{"compound": "Cr2ZrTi2CN4", "space_group": "Imm2", "method": "HSE06", "theoretical band gap [eV]": 0.00}
{"compound": "Pd1 Ru1 Sr2 Zn1", "space_group": "No. 44", "method": "WC", "theoretical band gap [eV]": 0.00}